PdNb2Se6 (C2/m) was studied in optPBE-vdW, where its DOS near EF (about ±0.2 eV) equals 0.550 states/eV per atom.
Within vdW-DF-cx, orthorhombic WP (+1.8% shear strain between [001] and [100]) is found to have a DOS near EF (about ±0.2 eV) of 0.399 states/eV per atom.
Within HSE06, FeCoPt4Ni4 (P4mm) is found to have a DOS near EF (about ±0.2 eV) of 0.361 states/eV per atom, a spin polarisation of the electronic states near the Fermi level of -40.38 % and a largest single-site spin moment (m_max) of 3.421 Bohr magnetons.
Within BLYP, Cu2CrGeSe4 (I-42m) is found to have a DOS near EF (about ±0.2 eV) of 0.480 states/eV per atom, a spin polarisation of the electronic states near the Fermi level of 68.12 % and a largest single-site spin moment (m_max) of 3.736 Bohr magnetons.
Within r²SCAN, VNbO4 (I-4m2) is found to have a DOS near EF (about ±0.2 eV) of 0.341 states/eV per atom, a spin polarisation of the electronic states near the Fermi level of 88.84 %, a largest single-site spin moment (m_max) of 1.812 Bohr magnetons and a structural energy difference relative to the P-421m form of 62.66 meV per atom.
Within HSE06, Ag2AuAl (P4/mmm) is found to have a DOS near EF (about ±0.2 eV) of 0.250 states/eV per atom and a Fermi velocity averaged over the Fermi surface of 11.45 10⁵ m/s.
D0a NbNi3 (-1% uniaxial strain along [100]) was studied in SG4, where its DOS near EF (about ±0.2 eV) equals 0.646 states/eV per atom, its strain energy equals 1.314 meV per atom and its axial stress under uniaxial loading (tensile positive) equals -3.158 GPa.
Sr3WSe6 (C2/m) was studied in WC, where its DOS near EF (about ±0.2 eV) equals 0.258 states/eV per atom.